Compound	Space group	Functional	Formation enthalpy [eV/atom]
NiPtRu6	No. 187	MACE-MPA-0 (machine-learned potential)	0.07
ordered PtGe0.5Si0.5	No. 11	r2SCAN+rVV10	-0.58